{"compound": "sapphire (Al2O3)", "system": "tantalum at an interstitial site, charge +2, spin 1/2, about Ci symmetry, nucleus: O with 4 Al at 1.88 to 2.21 Å and 1 Ta at 2.08 Å, 2.08 Å from the atom with the most spin, mean of 2 alike", "method": "DD-PBE0 on HSE06 geometries", "remark": "this charge is never the stable one", "isotropic part of the ¹⁷O hyperfine tensor [MHz]": 2.84, "anisotropic ¹⁷O hyperfine coupling constant b (A∥ = a + 2b) [MHz]": -3.79, "nuclear quadrupole coupling constant of ¹⁷O [MHz]": -1.19, "local spin population from Voronoi analysis [electrons]": 0.032}
{"compound": "monoclinic HfO2", "space_group": "P21/c, monoclinic", "system": "defect pair of nitrogen substituting for oxygen and barium substituting for hafnium, charge +2, spin 1/2, on the O site with 3 Hf at a mean 2.08 Å, about C1 symmetry, nucleus: O with 3 Hf at 2.10 to 2.16 Å, 2.65 Å from the atom with the most spin", "method": "DD-PBE0 on HSE06 geometries", "isotropic part of the ¹⁷O hyperfine tensor [MHz]": -3.00, "anisotropic ¹⁷O hyperfine coupling constant b (A∥ = a + 2b) [MHz]": -2.84, "nuclear quadrupole coupling constant of ¹⁷O [MHz]": 1.16, "local spin population from Voronoi analysis [electrons]": 0.016}
{"compound": "monoclinic ZrO2", "space_group": "P21/c, monoclinic", "system": "indium substituting for zirconium, charge +1, spin 1, about C1 symmetry, nucleus: O with 2 Zr at 2.08 to 2.13 Å and 1 O at 2.32 Å, 2.98 Å from the atom with the most spin", "method": "PBEsol on HSE06 geometries", "remark": "a lower, rearranged state exists", "isotropic part of the ¹⁷O hyperfine tensor [MHz]": -12.9, "anisotropic ¹⁷O hyperfine coupling constant b (A∥ = a + 2b) [MHz]": -37.4, "nuclear quadrupole coupling constant of ¹⁷O [MHz]": -8.39, "local spin population from Voronoi analysis [electrons]": 0.538}